Q: What does LDA give for FePdNi₄ (P3̄m1) (periodic 2/2 multilayer) (remark: doubtful: it includes the strain energy of another functional's geometry)?
A: The formation energy is 0.08 eV/atom.

Q: What does HSE06 give for AgAuCu₄ (Amm2) (periodic 1/1 multilayer) (remark: doubtful: it includes the strain energy of another functional's geometry)?
A: The formation energy is 0.00 eV/atom.

Q: What does r2SCAN give for Ni₂Cu (P3̄m1) (remark: doubtful: it includes the strain energy of another functional's geometry)?
A: The formation energy is 0.04 eV/atom.

Q: What does rev-vdW-DF2 give for Pt₂TeSeS₂ (P3m1) (periodic 1/1 multilayer)?
A: The formation energy is -0.39 eV/atom.

Task: estimate the HSE06 result for Rb₂HfF₄Br₂ (C2/m).
Answer: formation energy -3.02 eV/atom

Task: estimate the vdW-DF-cx result for LaYRh2In4 (Amm2) (1 + 1 superlattice) (remark: doubtful: it includes the strain energy of another functional's geometry).
Answer: formation energy -0.62 eV/atom

Q: What does r²SCAN-L give for Ni₂MnFe (Pmmm) (periodic 3/3 multilayer) (remark: doubtful: it includes the strain energy of another functional's geometry)?
A: The formation energy is -0.02 eV/atom.

Task: estimate the HSE06 result for PdB (Pnma).
Answer: formation energy -0.07 eV/atom

Q: What does PBEsol give for TaNb₂In (P2/c) (periodic 2/2 multilayer)?
A: The formation energy is 0.20 eV/atom.

Task: estimate the r²SCAN+rVV10 result for NbTaCo₃Ir (R3m) (remark: doubtful: it includes the strain energy of another functional's geometry).
Answer: formation energy -0.24 eV/atom

Q: What does PET-OMAD-S (machine-learned potential) give for Ga₄P₂SbAs (Pm) (periodic 2/2 multilayer)?
A: The formation energy is -0.27 eV/atom.

Experiment gives NbNi (phase not stated) a formation enthalpy of -45.2 kJ/mol, or -0.234 eV/atom.
Q: What does RPA@r²SCAN give for NbNi (Pmma)?
A: The formation energy is -0.14 eV/atom.

Task: estimate the r²SCAN+SOC result for HfTaW₂Si₂ (Fmm2) (remark: doubtful: it includes the strain energy of another functional's geometry).
Answer: formation energy -0.38 eV/atom

Q: What does rSCAN give for MgCu2SnSe4 (P-42m) (remark: doubtful: it includes the strain energy of another functional's geometry)?
A: The formation energy is -0.61 eV/atom.

Q: What does vdW-DF give for VZnAlGa (I4̄m2) (periodic 3/3 multilayer) (remark: doubtful: it includes the strain energy of another functional's geometry)?
A: The formation energy is -0.06 eV/atom.

Task: estimate the PET-MAD-S 1.6 (machine-learned potential) result for ZrTiSi₂ (Pmn2₁).
Answer: formation energy -0.88 eV/atom

Q: What does rev-vdW-DF2 give for Zr₄CN₂ (I4̄m2) (remark: doubtful: it includes the strain energy of another functional's geometry)?
A: The formation energy is -1.46 eV/atom.

Task: estimate the OFR2 result for HfNbMn2 (P4/mmm) (remark: doubtful: it includes the strain energy of another functional's geometry).
Answer: formation energy -0.18 eV/atom

Task: estimate the LDA result for TaW2 (Fd-3m) (remark: doubtful: it includes the strain energy of another functional's geometry).
Answer: formation energy 0.13 eV/atom

When CeO2 (Fm-3m) is measured, the formation enthalpy is -1089 kJ/mol, or -3.762 eV/atom (fluorite, 298 K).
Q: What does MACE-MPA-0 (machine-learned potential) give for fluorite ceric oxide?
A: The formation energy is -3.62 eV/atom.

Task: estimate the LDA result for AgCu₂I₄ (P4̄2m) (remark: doubtful: it includes the strain energy of another functional's geometry).
Answer: formation energy -0.42 eV/atom

Task: estimate the BLYP result for Y10BC (P2/m) (1 + 1 superlattice) (remark: doubtful: it includes the strain energy of another functional's geometry).
Answer: formation energy -0.10 eV/atom

Q: What does r2SCAN give for antiperovskite Sc3InC (Pm-3m)?
A: The formation energy is -0.85 eV/atom.

Q: What does LDA give for Pd₄CoNi (P4/nmm) (remark: doubtful: it includes the strain energy of another functional's geometry)?
A: The formation energy is 0.04 eV/atom.

In the lab, YC2 (I4/mmm) shows a formation enthalpy of -26 kcal/mol (298.15 K).
Q: What does r²SCAN-L give for CaC2-type yttrium dicarbide?
A: The formation energy is -0.45 eV/atom.

Q: What does r2SCAN give for Ta2Mo2CoIrRh2 (Pmmm) (1 + 1 superlattice)?
A: The formation energy is -0.27 eV/atom.

Experimentally, Fe2B (I4/mcm) has a formation enthalpy of -71 kJ/mol, or -0.245 eV/atom.
Task: estimate the RPA@PBEsol result for Fe2B (I4/mcm) (remark: doubtful: it includes the strain energy of another functional's geometry).
Answer: formation energy -0.23 eV/atom

Q: What does MACE-MPA-0 (machine-learned potential) give for NbRuCoPt (Pmmm)?
A: The formation energy is -0.35 eV/atom.

Q: What does PBEsol give for tungsten diboride (R3̄m)?
A: The formation energy is -0.38 eV/atom.

Task: estimate the PET-OMat-S (machine-learned potential) result for Sr₂Ni₄GaGe (Pmm2) (periodic 1/1 multilayer).
Answer: formation energy -0.37 eV/atom

Task: estimate the rSCAN result for PtAu₅ (P4/mmm) (remark: doubtful: it includes the strain energy of another functional's geometry).
Answer: formation energy 0.01 eV/atom

Q: What does r²SCAN+D3(BJ) give for MnCrS4 (P-6m2) (1 + 1 superlattice) (remark: doubtful)?
A: The formation energy is -0.64 eV/atom.